According to r2SCAN+rVV10, In3Al2F9 [P63/m] has a density of 3.41 g/cm³, an energy above competing phases of 103 meV/atom and a cohesive energy of 4.60 eV/atom.